First-principles data

When a vacancy of C next to a vacancy of Si in 4H-SiC [P63mc] (4H polytype, charge -3, spin 1/2, on the hexagonal site of C and the quasi-cubic site of Si, about Cs symmetry, nucleus: Si with 3 C at 1.87 to 1.90 Å, with the most spin) is calculated with HSE06 (remark: the isotropic part lacks core polarization), the principal ²⁹Si hyperfine value (smallest in size) is -373 MHz, the principal ²⁹Si hyperfine value (middle in size) is -374 MHz and the principal ²⁹Si hyperfine value (largest in size) is -522 MHz.

We ran HSE06 on wurtzite Al0.67Sc0.33N with Hf on 12.5% of the cation sites and compensating vacancies on 4.17% of the cation sites (stress-free, one quasi-random Al24Sc16Hf6N48 cell, single domain) (remark: not checked against measurements) and found that its piezoelectric constant e31 is -0.72 C/m², its piezoelectric constant e15 is -0.10 C/m² and its piezoelectric constant e31,f of a clamped film is -3.47 C/m².

We ran HSE06 on polar orthorhombic Hf0.5Zr0.5O2 (space group 29) with cation-site Co at 9.38% and compensating O vacancies on 4.69% of the O sublattice (mechanically free, single Zr15Hf14Co3O61 SQS, monodomain, long axis as 1, polarization as 3, sign of P taken from the fluorite reference) (remark: not checked against measurements) and found that its elastic constant C11 is 308 GPa, its elastic constant C22 is 374 GPa, its elastic constant C33 is 375 GPa, its elastic constant C23 is 125 GPa, its elastic constant C13 is 100 GPa and its elastic constant C12 is 126 GPa.

We ran scalar-relativistic ωB97M-V on an isolated pair of neutral He and Ru atoms (lowest electronic state found, relative to the separate atoms) (remark: not checked against measurements) and found that its interaction energy (0.7 Å apart) is 67.30 eV, its interaction energy (0.8 Å apart) is 40.66 eV, its interaction energy (0.9 Å apart) is 24.88 eV, its interaction energy (1 Å apart) is 15.20 eV, its interaction energy (1.1 Å apart) is 9.211 eV and its interaction energy (1.2 Å apart) is 5.544 eV.

When the Co_Si defect in disilicon dinitride oxide (Si2N2O) [Cmc21] (global-minimum configuration found for each charge state) is calculated with HSE06 (remark: the supercell may bias an open shell's anisotropy; not checked against measurements), the transition level above the valence band top at a hydrostatic volume change of -1.5% (0/-1) is 1.342 eV, the transition level above the valence band top at a hydrostatic volume change of +1.5% (0/-1) is 1.251 eV, the transition level above the valence band top at -2% biaxial strain in the (001) plane (0/-1) is 1.437 eV, the transition level above the valence band top at +2% biaxial strain in the (001) plane (0/-1) is 1.193 eV, the transition level above the valence band top at -1% strain under uniaxial stress along [100] (0/-1) is 1.336 eV and the transition level above the valence band top at +1% strain under uniaxial stress along [100] (0/-1) is 1.250 eV.

When the model's only Ta atom bonded to four N and one Ta in the electrode in a stack of monoclinic HfO2(001) between TaN(001) electrodes is calculated with PBEsol on r²SCAN geometries (remark: atoms' shifts narrowly missed their lab check; one small model of the interface; the stack has a lower, rebuilt form), the initial-state Ta 4f binding-energy shift (relative to the mean line inside the electrode) is -0.46 eV.

We ran RPBE + defect scattering theory on boron displaced off-center from the niobium lattice site in niobium disilicide (NbSi2) [P6222] (remark: not checked against measurements) and found that its residual resistivity in the dilute limit (averaged over directions) is 62.6 μΩ cm per at.%.

We ran PBE0-D3(BJ)//ωB97X-D3(BJ) on the gas-phase dissociative ionization e⁻ + Ti(MeCp)F3 → TiF3⁺ + MeCp + 2 e⁻ (remark: not checked against measurements) and found that its thermochemical threshold energy at 0 K is 12.42 eV.

When adsorbed Mo(CO)(NO) on Mo(110) is calculated with rev-vdW-DF2, the shortest bond from adsorbate Mo to surface Mo is 2.44 Å, the shortest bond from adsorbate C to surface Mo is 2.04 Å, the shortest bond from adsorbate N to surface Mo is 2.04 Å, the shortest bond from adsorbate O to surface Mo is 2.09 Å, the Mo-C bond length within the adsorbate is 2.43 Å and the Mo-O bond length within the adsorbate is 2.05 Å.

When the N_O-Al_Ti complex in anatase titanium dioxide (global-minimum configuration found for each charge state) is calculated with HSE06 (remark: an unsure charge correction; the supercell may bias an open shell's anisotropy; a charge isn't stable at this strain; not checked against measurements), the change in formation energy at +2% biaxial strain in the (001) plane (charge +1, Fermi level at the valence band top) is -44 meV.

When the etch step *WO2 + *F → WO2F(g) (the W is an adatom, and takes F from the terrace) on W(110) + 3.5 F nm⁻² (terrace) (surface unit cell of 1.13 nm²) is calculated with r²SCAN+rVV10 (remark: the open-shell product is less sure), the zero-point correction to the reaction energy (to the separated products) is -0.03 eV.

We ran PBEsol on the band of the Al-O stretch of OH bonded to two Al and Hf (mixed with the motion of the slab's own bonds; bend of OH bonded to two Al; the lower in wavenumber of 2 such; one mode per cell) at the reacting site after the step O-H* + O-HfCl3* → (O)2HfCl2* + HCl (earlier: HfCl4 binds at O-H and loses Cl as HCl) on hydroxylated α-Al2O3(0001) with a bridging OH density of 15.3 nm⁻² (1.4 nm² supercell) (remark: such values missed their lab check in r2SCAN+rVV10; the product may have lower forms; less sure, as it couples to atoms that were held) and found that its harmonic wavenumber is 597 cm-1.

When the (11-20) 180° domain wall in wurtzite ZnO (armchair-type inversion domain boundary, (0001) biaxial strain +4%) is calculated with r2SCAN (remark: not checked against measurements), the wall energy is 139.1 mJ/m², the barrier for the whole wall to move one step is 68.4 mJ/m² and the change in polarization across the wall is 135.1 μC/cm².

We ran r²SCAN with half a core hole on an O atom (neighbours Ga at 1.89 Å (which has 5 O), Zn at 1.91 Å (4 O), In at 2.02 Å (5 O)) in amorphous InGaZnO4 (defect-free, quenched sample 7, 1 eV broadening, energy scale calibrated to ZnO's measured peak) (remark: such values missed their lab check; a learned potential made the glass) and found that its onset of the O K-edge absorption (where the cross-section reaches 0.25 Mb) is 531.40 eV, its centroid of the O K-edge absorption (over 528 to 548 eV) is 539.25 eV, its peak energy of the O K-edge absorption (1st of 3 peaks) is 534.2 eV, its peak energy of the O K-edge absorption (2nd of 3 peaks) is 537.1 eV and its peak energy of the O K-edge absorption (3rd of 3 peaks) is 539.8 eV.

We ran r²SCAN on HSE06 geometries on the V_O-Zr_Si complex in α-quartz silica [P3221] (charge -1, spin 1/2, about C1 symmetry, nucleus: Si with 3 O at 1.68 Å, 2.66 Å from the atom with the most spin) (remark: the isotropic part lacks core polarization) and found that its isotropic ²⁹Si hyperfine coupling a is 76.9 MHz and its axial ²⁹Si hyperfine coupling b (A∥ = a + 2b) is -7.51 MHz.

We ran rev-vdW-DF2 on the band of the C-O stretch of CO bonded to Mo (the higher in wavenumber of 2 such; one mode per cell) at the reacting site after the step Mo(CO)6 → Mo(CO)5* + CO on hydroxylated (-111)-oriented monoclinic HfO2 surface with 2.3 × 10¹⁴ terminal and 2.3 × 10¹⁴ bridging OH per cm² (1.3 nm² supercell) (remark: such values missed their lab check in r2SCAN+rVV10; the product may have lower forms) and found that its harmonic wavenumber is 2067 cm-1.

When the gas-phase dissociation LaCl3(NCMe) → LaCl3 + MeCN (NCMe: acetonitrile) is calculated with ωB97M-V//ωB97X-D3(BJ) (remark: not checked against measurements), the bond dissociation energy at 0 K is 1.15 eV.

When the aqueous conversion of [Cu(NO2)(H2O)5]⁺ (octahedral, doublet, ligand bound by 1 N) to [Cu(NO2)(H2O)4]⁺ (square pyramidal, doublet, ligand bound by 1 N) (balanced by liquid water; ligand, in any protonation state: nitrite) is calculated with PBE0-D3(BJ)/SMD//B3LYP-D4 with no outer waters (remark: not checked against measurements), the standard Gibbs energy change at 25 °C is -3.5 kJ/mol.

We ran B2GP-PLYP-D3(BJ)//ωB97X-D3(BJ) on gaseous V(OH) (name: hydroxovanadium) (remark: not checked against measurements) and found that its vertical ionization energy is 6.85 eV, its adiabatic ionization energy is 6.73 eV, its vertical electron affinity is 0.67 eV, its adiabatic electron affinity is 0.71 eV and its anion vertical detachment energy is 0.74 eV.

When the surface reaction CH3NC(ads) + O(ads) → CH2NC(ads) + OH(ads) on Ni(111) is calculated with harmonic transition-state theory on RPBE//rev-vdW-DF2, the log10 of the forward rate constant in s⁻¹ (200 °C, per site at unit coverages) is -1.3, the log10 of the forward rate constant in s⁻¹ (300 °C, per site at unit coverages) is 0.9, the log10 of the forward rate constant in s⁻¹ (400 °C, per site at unit coverages) is 2.5 and the log10 of the backward rate constant in s⁻¹ (300 °C, per site at unit coverages) is 7.3.

When one He atom in a-Si3N4 (at the TS, bottleneck of one cell, ring = 4 Si + 4 N, d(bottleneck center–nearest atom) = 1.75 Å in the unperturbed host, guest–host d_min = 1.98 Å for He···N) is calculated with r²SCAN+rVV10 (remark: a learned potential made the glass), the Bader charge of He is -0.07 e, the largest displacement of an atom of the glass is 0.26 Å and the strain energy of the glass is 0.33 eV.

We ran r²SCAN+rVV10 on CF3/RuAl(110), clean surface (adsorbed without dissociation, 1.00/nm²) (remark: at best metastable, as a reacted form is lower in r2SCAN+rVV10) and found that its shortest bond from adsorbate F to surface Ru is 2.37 Å, its shortest bond from adsorbate C to surface Ru is 2.08 Å and its largest change in C-F bond length on adsorption is 0.129 Å.

When magnesium- and silicon-codoped wurtzite AlN, with 16.7% and 16.7% of cation sites occupied, respectively ((0001) film, in-plane biaxial strain -1%, a single quasi-random Al32Mg8Si8N48 configuration) is calculated with r2SCAN (remark: the same calculation in r2SCAN+rVV10 missed its lab check), the optical permittivity perpendicular to c is 4.20 and the optical permittivity along c is 4.41.

We ran RPBE on the Cu adatom on fcc Cu(110) (in a larger cell of 160 sites, ideal cut) (remark: the same calculation in r2SCAN missed its lab check) and found that its migration barrier (along [-110]) is 0.26 eV and its migration barrier (across [-110]) is 0.31 eV.

When the gas-phase reaction MoOF4 + B(OH)(OSiH3)2 → MoO(OB(OSiH3)2)F3 + HF (second reactant: a molecular model of boron's hydroxyl; surface modeled: silica) is calculated with r²SCAN-D4//ωB97X-D3(BJ) (remark: not checked against measurements; the new group bends back onto the metal, which a surface may not allow), the reaction enthalpy at 298 K is 12.8 kJ/mol.

We ran LDA on Al0.75Sc0.25N (wurtzite), Y content 12.5% of cation sites (zero external stress, single Al30Sc12Y6N48 SQS cell, lowest-lying free (unconstrained) switching path found, 48-f.u. cell) (remark: not checked against measurements) and found that its switching barrier is 50.7 meV per formula unit.

We ran B2GP-PLYP-D3(BJ)//ωB97X-D3(BJ) on the gas-phase dissociative ionization e⁻ + InMe2(CH2tBu) → InMe(CH2tBu)⁺ + CH3 + 2 e⁻ (remark: not checked against measurements) and found that its thermochemical threshold energy at 0 K is 8.11 eV.

When oxygen vacancy with incorporated fluorine near the interface between amorphous HfO2 and the amorphous In3GaZn2O8 beneath it (d_int = 0.1 Å (in a-HfO2, from interface #1)) is calculated with HSE06 (remark: one site in one model; shallow levels aren't counted), the stable charge across the gap of amorphous In3GaZn2O8 is 1 e.

We ran ωB97M-V/SMD//B3LYP-D4 on the fifth intermediate in the aqueous cleavage of the Si-N bond of Si(NHSiH3)2(NH2)-NH2 (a cluster model of silicon nitride) by water (helped by H2PO4⁻) (3 further explicit waters, etchant at 1 mol/L, associative path; at this point: adduct) and found that its Si-N Wiberg bond order (bond to the leaving group) is 0.42, its intrinsic atomic orbital charge on the central Si is 1.73 e, its intrinsic atomic orbital charge on the leaving N is -0.75 e and its Si-O Wiberg bond order (new bond) is 0.74.

When the reaction WO(OH)* → WO* + OH* on Si-terminated tetragonal WSi2(112) is calculated with harmonic transition-state theory on rev-vdW-DF2 (remark: this method missed its lab check on barriers), the log10 of the forward rate constant in s⁻¹ (200 °C) is 7.8, the log10 of the forward rate constant in s⁻¹ (300 °C) is 8.6, the log10 of the forward rate constant in s⁻¹ (400 °C) is 9.2 and the log10 of the backward rate constant in s⁻¹ (300 °C, per site at unit coverages) is 6.4.

We ran LAK on r²SCAN geometries on an In atom (bonded to 5 O; to 6 O without the defect; 2.57 Å from the defect) at an O vacancy (charge +2; the missing O was bonded to 1 In and 3 Zn; nearest metals Zn at 2.0 Å, Zn at 2.2 Å, Zn at 2.5 Å, In at 2.6 Å and Zn at 3.4 Å) in amorphous In-Zn oxide (In:Zn = 1:1) (remark: such values missed their lab check, which had only other elements; a learned potential made the glass) and found that its quadrupole coupling C_Q of ¹¹⁵In is 187 MHz.

When the TS of the ligand exchange MoF6(g) + BCl3(g) → MoClF5(g) + BCl2F(g) (step 1 of 2 on the singlet surface) is calculated with ωB97X-D3(BJ), the Mo-F distance (bond that the reaction breaks) is 1.95 Å, the Mo-F Mayer bond order (bond that the reaction breaks) is 0.62, the B-Cl distance (bond that the reaction breaks) is 1.82 Å, the B-Cl Mayer bond order (bond that the reaction breaks) is 1.01, the Mo-Cl distance (bond that the reaction forms) is 2.87 Å and the Mo-Cl Mayer bond order (bond that the reaction forms) is 0.45.